Q: What does PBEsol + a Boltzmann size-effect model give for Al5W (P6_322, #182) (averaged over orientations, single crystal with fully diffuse surfaces) (remark: not checked against measurements; its bulk resistivity comes from a calculation that missed its lab check)?
A: The electrical resistivity as a 5 nm thin film at 295 K is 33.6 micro-ohm cm, the electrical resistivity as a 10 nm thin film at 295 K is 23.3 micro-ohm cm, the electrical resistivity as a 20 nm thin film at 295 K is 17.5 micro-ohm cm and the electrical resistivity as a 50 nm thin film at 295 K is 13.8 micro-ohm cm.

Q: What does r2SCAN + a Boltzmann size-effect model give for hcp Mg (P63/mmc) ((10-10) top surface, current in that plane and perpendicular to [-12-10], single crystal with fully diffuse surfaces)?
A: The electrical resistivity as a 5 nm thin film at 295 K is 10.2 micro-ohm cm, the electrical resistivity as a 10 nm thin film at 295 K is 7.22 micro-ohm cm and the electrical resistivity as a 20 nm thin film at 295 K is 5.49 micro-ohm cm.

Q: What does r2SCAN + a Boltzmann size-effect model give for LiRuIn2 (Fm-3m, #225) ((110) top surface, current along [1-10], single crystal with fully diffuse surfaces) (remark: not checked against measurements; its bulk resistivity comes from a calculation that missed its lab check)?
A: The electrical resistivity as a 5 nm thin film at 295 K is 18.7 micro-ohm cm, the electrical resistivity as a 10 nm thin film at 295 K is 14.9 micro-ohm cm and the electrical resistivity as a 20 nm thin film at 295 K is 13.0 micro-ohm cm.

Q: What does r2SCAN with spin–orbit coupling + a Boltzmann size-effect model give for Ni3Sn (Pmmn, #59) (averaged over orientations, single crystal with fully diffuse surfaces, with the a axis shorter than b) (remark: not checked against measurements; its bulk resistivity comes from a calculation that missed its lab check)?
A: The electrical resistivity as a 5 nm thin film at 295 K is 18.3 micro-ohm cm, the electrical resistivity as a 10 nm thin film at 295 K is 13.4 micro-ohm cm, the electrical resistivity as a 20 nm thin film at 295 K is 10.7 micro-ohm cm and the electrical resistivity as a 50 nm thin film at 295 K is 9.12 micro-ohm cm.

Q: What does r2SCAN + a Boltzmann size-effect model give for Ni5Al3 (Cmmm, #65) ((001) top surface, current along [110], single crystal with fully diffuse surfaces, with the a axis shorter than b) (remark: not checked against measurements; its bulk resistivity comes from a calculation that missed its lab check)?
A: The electrical resistivity as a 5 nm thin film at 295 K is 31.4 micro-ohm cm, the electrical resistivity as a 10 nm thin film at 295 K is 23.3 micro-ohm cm and the electrical resistivity as a 20 nm thin film at 295 K is 19.1 micro-ohm cm.

Q: What does r2SCAN + a Boltzmann size-effect model give for tetragonal Mo5Si3 ((100) top surface, current in that plane and perpendicular to [001], single crystal with fully diffuse surfaces) (remark: not checked against measurements; its bulk resistivity comes from a calculation that missed its lab check)?
A: The electrical resistivity as a 5 nm thin film at 295 K is 60.6 micro-ohm cm, the electrical resistivity as a 10 nm thin film at 295 K is 49.6 micro-ohm cm and the electrical resistivity as a 20 nm thin film at 295 K is 44.2 micro-ohm cm.

Q: What does r2SCAN + a Boltzmann size-effect model give for Al4Ca (I4/mmm, #139) ((110) top surface, current along [1-10], single crystal with fully diffuse surfaces) (remark: not checked against measurements; its bulk resistivity comes from a calculation that missed its lab check)?
A: The electrical resistivity as a 5 nm thin film at 295 K is 35.7 micro-ohm cm, the electrical resistivity as a 10 nm thin film at 295 K is 26.7 micro-ohm cm and the electrical resistivity as a 20 nm thin film at 295 K is 22.1 micro-ohm cm.

Q: What does r2SCAN + a Boltzmann size-effect model give for eta2-CuAl ((111) top surface, current in that plane and perpendicular to [1-10], single crystal with fully diffuse surfaces) (remark: not checked against measurements; its bulk resistivity comes from a calculation that missed its lab check)?
A: The electrical resistivity as a 5 nm thin film at 295 K is 15.9 micro-ohm cm, the electrical resistivity as a 10 nm thin film at 295 K is 10.3 micro-ohm cm and the electrical resistivity as a 20 nm thin film at 295 K is 7.31 micro-ohm cm.

Task: estimate the r2SCAN + a Boltzmann size-effect model result for SrPd5 (P6/mmm, #191) ((10-11) top surface, current in that plane and perpendicular to [-12-10], single crystal with fully diffuse surfaces) (remark: not checked against measurements; its bulk resistivity comes from a calculation that missed its lab check).
Answer: electrical resistivity as a 5 nm thin film at 295 K 35.3 micro-ohm cm, electrical resistivity as a 10 nm thin film at 295 K 27.3 micro-ohm cm and electrical resistivity as a 20 nm thin film at 295 K 23.3 micro-ohm cm

Task: estimate the r2SCAN + a Boltzmann size-effect model result for YNi4B (P6/mmm, #191) ((10-10) top surface, current in that plane and perpendicular to [-12-10], single crystal with fully diffuse surfaces) (remark: not checked against measurements; its bulk resistivity comes from a calculation that missed its lab check).
Answer: electrical resistivity as a 5 nm thin film at 295 K 13.9 micro-ohm cm, electrical resistivity as a 10 nm thin film at 295 K 11.8 micro-ohm cm and electrical resistivity as a 20 nm thin film at 295 K 10.8 micro-ohm cm

Task: estimate the RPBE + a Boltzmann size-effect model result for Li2AuIn (F-43m, #216) (averaged over orientations, single crystal with fully diffuse surfaces) (remark: not checked against measurements; its bulk resistivity comes from a calculation that missed its lab check; the phonons aren't converged).
Answer: electrical resistivity as a 5 nm thin film at 295 K 22.0 micro-ohm cm, electrical resistivity as a 10 nm thin film at 295 K 17.2 micro-ohm cm, electrical resistivity as a 20 nm thin film at 295 K 14.6 micro-ohm cm and electrical resistivity as a 50 nm thin film at 295 K 13.2 micro-ohm cm

Task: estimate the r2SCAN + a Boltzmann size-effect model result for B2 RuSi ((110) top surface, current in that plane and perpendicular to [001], single crystal with fully diffuse surfaces) (remark: not checked against measurements; its bulk resistivity comes from a calculation that missed its lab check).
Answer: electrical resistivity as a 5 nm thin film at 295 K 19.6 micro-ohm cm, electrical resistivity as a 10 nm thin film at 295 K 12.9 micro-ohm cm and electrical resistivity as a 20 nm thin film at 295 K 9.00 micro-ohm cm

Q: What does r2SCAN + a Boltzmann size-effect model give for ZrSi2 (Cmcm) ((101) top surface, current in that plane and perpendicular to [10-1], single crystal with fully diffuse surfaces) (remark: not checked against measurements; its bulk resistivity comes from a calculation that missed its lab check)?
A: The electrical resistivity as a 5 nm thin film at 295 K is 76.6 micro-ohm cm, the electrical resistivity as a 10 nm thin film at 295 K is 55.9 micro-ohm cm and the electrical resistivity as a 20 nm thin film at 295 K is 44.7 micro-ohm cm.

Task: estimate the r2SCAN + a Boltzmann size-effect model result for LuNi4B (P6/mmm) ((11-20) top surface, current along [0001], single crystal with fully diffuse surfaces) (remark: not checked against measurements; its bulk resistivity comes from a calculation that missed its lab check).
Answer: electrical resistivity as a 5 nm thin film at 295 K 14.3 micro-ohm cm, electrical resistivity as a 10 nm thin film at 295 K 12.1 micro-ohm cm and electrical resistivity as a 20 nm thin film at 295 K 11.0 micro-ohm cm

Q: What does r2SCAN with spin–orbit coupling + a Boltzmann size-effect model give for D022 HfGa3 (averaged over orientations, single crystal with fully diffuse surfaces) (remark: not checked against measurements; its bulk resistivity comes from a calculation that missed its lab check)?
A: The electrical resistivity as a 5 nm thin film at 295 K is 25.5 micro-ohm cm, the electrical resistivity as a 10 nm thin film at 295 K is 18.8 micro-ohm cm, the electrical resistivity as a 20 nm thin film at 295 K is 15.2 micro-ohm cm and the electrical resistivity as a 50 nm thin film at 295 K is 12.9 micro-ohm cm.

Task: estimate the r2SCAN + a Boltzmann size-effect model result for Ni2ZnGe (Fm-3m, #225) ((001) top surface, current in that plane and perpendicular to [110], single crystal with fully diffuse surfaces) (remark: not checked against measurements; its bulk resistivity comes from a calculation that missed its lab check).
Answer: electrical resistivity as a 5 nm thin film at 295 K 24.8 micro-ohm cm, electrical resistivity as a 10 nm thin film at 295 K 19.6 micro-ohm cm and electrical resistivity as a 20 nm thin film at 295 K 16.8 micro-ohm cm

Q: What does r2SCAN + a Boltzmann size-effect model give for B2 ScPd ((110) top surface, current in that plane and perpendicular to [001], single crystal with fully diffuse surfaces) (remark: not checked against measurements; its bulk resistivity comes from a calculation that missed its lab check)?
A: The electrical resistivity as a 5 nm thin film at 295 K is 21.7 micro-ohm cm, the electrical resistivity as a 10 nm thin film at 295 K is 15.7 micro-ohm cm and the electrical resistivity as a 20 nm thin film at 295 K is 12.8 micro-ohm cm.

Task: estimate the r2SCAN + a Boltzmann size-effect model result for V2AlC MAX phase (averaged over orientations, single crystal with fully diffuse surfaces) (remark: not checked against measurements; its bulk resistivity comes from a calculation that missed its lab check).
Answer: electrical resistivity as a 5 nm thin film at 295 K 47.7 micro-ohm cm, electrical resistivity as a 10 nm thin film at 295 K 38.5 micro-ohm cm, electrical resistivity as a 20 nm thin film at 295 K 33.7 micro-ohm cm and electrical resistivity as a 50 nm thin film at 295 K 31.0 micro-ohm cm

Q: What does PBEsol + a Boltzmann size-effect model give for Re2C (P6_3/mmc, #194) (averaged over orientations, single crystal with fully diffuse surfaces) (remark: not checked against measurements; its bulk resistivity comes from a calculation that missed its lab check)?
A: The electrical resistivity as a 5 nm thin film at 295 K is 20.3 micro-ohm cm, the electrical resistivity as a 10 nm thin film at 295 K is 14.5 micro-ohm cm, the electrical resistivity as a 20 nm thin film at 295 K is 11.3 micro-ohm cm and the electrical resistivity as a 50 nm thin film at 295 K is 9.38 micro-ohm cm.

Task: estimate the r2SCAN + a Boltzmann size-effect model result for rocksalt ZrN (Fm-3m, #225) ((001) top surface, current along [110], single crystal with fully diffuse surfaces) (remark: not checked against measurements; its bulk resistivity comes from a calculation that missed its lab check; the phonons aren't converged).
Answer: electrical resistivity as a 5 nm thin film at 295 K 19.2 micro-ohm cm, electrical resistivity as a 10 nm thin film at 295 K 16.7 micro-ohm cm and electrical resistivity as a 20 nm thin film at 295 K 15.4 micro-ohm cm

Task: estimate the r2SCAN + a Boltzmann size-effect model result for Ti2InC MAX phase ((0001) top surface, current along [11-20], single crystal with fully diffuse surfaces) (remark: not checked against measurements; its bulk resistivity comes from a calculation that missed its lab check).
Answer: electrical resistivity as a 5 nm thin film at 295 K 13.5 micro-ohm cm, electrical resistivity as a 10 nm thin film at 295 K 11.2 micro-ohm cm and electrical resistivity as a 20 nm thin film at 295 K 9.81 micro-ohm cm

Task: estimate the r2SCAN + a Boltzmann size-effect model result for LaPd (Cmcm, #63) ((010) top surface, current along [100], single crystal with fully diffuse surfaces) (remark: not checked against measurements; its bulk resistivity comes from a calculation that missed its lab check).
Answer: electrical resistivity as a 5 nm thin film at 295 K 31.4 micro-ohm cm, electrical resistivity as a 10 nm thin film at 295 K 27.4 micro-ohm cm and electrical resistivity as a 20 nm thin film at 295 K 25.3 micro-ohm cm

Task: estimate the r2SCAN + a Boltzmann size-effect model result for L12 ZrRh3 ((001) top surface, current in that plane and perpendicular to [100], single crystal with fully diffuse surfaces) (remark: not checked against measurements; its bulk resistivity comes from a calculation that missed its lab check).
Answer: electrical resistivity as a 5 nm thin film at 295 K 17.7 micro-ohm cm, electrical resistivity as a 10 nm thin film at 295 K 14.9 micro-ohm cm and electrical resistivity as a 20 nm thin film at 295 K 13.3 micro-ohm cm

Q: What does r2SCAN + a Boltzmann size-effect model give for L10 TiGa ((111) top surface, current along [1-10], single crystal with fully diffuse surfaces) (remark: not checked against measurements; its bulk resistivity comes from a calculation that missed its lab check)?
A: The electrical resistivity as a 5 nm thin film at 295 K is 24.4 micro-ohm cm, the electrical resistivity as a 10 nm thin film at 295 K is 18.0 micro-ohm cm and the electrical resistivity as a 20 nm thin film at 295 K is 14.8 micro-ohm cm.

Task: estimate the r2SCAN + a Boltzmann size-effect model result for MgZn2-type LuOs2 ((10-11) top surface, current in that plane and perpendicular to [-12-10], single crystal with fully diffuse surfaces) (remark: not checked against measurements; its bulk resistivity comes from a calculation that missed its lab check; the mean free path is too short for Boltzmann transport to be reliable).
Answer: electrical resistivity as a 5 nm thin film at 295 K 72.5 micro-ohm cm, electrical resistivity as a 10 nm thin film at 295 K 67.3 micro-ohm cm and electrical resistivity as a 20 nm thin film at 295 K 64.9 micro-ohm cm

Task: estimate the r2SCAN + a Boltzmann size-effect model result for Ta3B2 (P4/mbm) ((110) top surface, current in that plane and perpendicular to [001], single crystal with fully diffuse surfaces) (remark: not checked against measurements; its bulk resistivity comes from a calculation that missed its lab check).
Answer: electrical resistivity as a 5 nm thin film at 295 K 22.8 micro-ohm cm, electrical resistivity as a 10 nm thin film at 295 K 17.2 micro-ohm cm and electrical resistivity as a 20 nm thin film at 295 K 14.1 micro-ohm cm

Q: What does r2SCAN + a Boltzmann size-effect model give for Ag2ScAl (Fm-3m, #225) ((001) top surface, current in that plane and perpendicular to [110], single crystal with fully diffuse surfaces) (remark: not checked against measurements; its bulk resistivity comes from a calculation that missed its lab check)?
A: The electrical resistivity as a 5 nm thin film at 295 K is 27.0 micro-ohm cm, the electrical resistivity as a 10 nm thin film at 295 K is 22.2 micro-ohm cm and the electrical resistivity as a 20 nm thin film at 295 K is 19.7 micro-ohm cm.

Q: What does r2SCAN + a Boltzmann size-effect model give for CrB-type HfAl ((001) top surface, current in that plane and perpendicular to [100], single crystal with fully diffuse surfaces) (remark: not checked against measurements; its bulk resistivity comes from a calculation that missed its lab check)?
A: The electrical resistivity as a 5 nm thin film at 295 K is 63.5 micro-ohm cm, the electrical resistivity as a 10 nm thin film at 295 K is 53.3 micro-ohm cm and the electrical resistivity as a 20 nm thin film at 295 K is 48.3 micro-ohm cm.

Q: What does PBEsol + a Boltzmann size-effect model give for C40 NbSi2 (P6_222, #180) (averaged over orientations, single crystal with fully diffuse surfaces) (remark: not checked against measurements; its bulk resistivity comes from a calculation that missed its lab check)?
A: The electrical resistivity as a 5 nm thin film at 295 K is 55.2 micro-ohm cm, the electrical resistivity as a 10 nm thin film at 295 K is 44.8 micro-ohm cm, the electrical resistivity as a 20 nm thin film at 295 K is 39.4 micro-ohm cm and the electrical resistivity as a 50 nm thin film at 295 K is 36.2 micro-ohm cm.

Task: estimate the r2SCAN + a Boltzmann size-effect model result for TaPd2 (Immm, #71) ((010) top surface, current in that plane and perpendicular to [100], single crystal with fully diffuse surfaces) (remark: not checked against measurements; its bulk resistivity comes from a calculation that missed its lab check).
Answer: electrical resistivity as a 5 nm thin film at 295 K 59.2 micro-ohm cm, electrical resistivity as a 10 nm thin film at 295 K 45.4 micro-ohm cm and electrical resistivity as a 20 nm thin film at 295 K 37.5 micro-ohm cm

Q: What does r2SCAN + a Boltzmann size-effect model give for Os2Al3 (I4/mmm, #139) ((101) top surface, current in that plane and perpendicular to [010], single crystal with fully diffuse surfaces) (remark: not checked against measurements; its bulk resistivity comes from a calculation that missed its lab check)?
A: The electrical resistivity as a 5 nm thin film at 295 K is 82.4 micro-ohm cm, the electrical resistivity as a 10 nm thin film at 295 K is 61.8 micro-ohm cm and the electrical resistivity as a 20 nm thin film at 295 K is 50.6 micro-ohm cm.

Q: What does r2SCAN + a Boltzmann size-effect model give for ScNi2Si2 (I4/mmm, #139) ((110) top surface, current in that plane and perpendicular to [1-10], single crystal with fully diffuse surfaces) (remark: not checked against measurements; its bulk resistivity comes from a calculation that missed its lab check)?
A: The electrical resistivity as a 5 nm thin film at 295 K is 16.4 micro-ohm cm, the electrical resistivity as a 10 nm thin film at 295 K is 13.6 micro-ohm cm and the electrical resistivity as a 20 nm thin film at 295 K is 12.2 micro-ohm cm.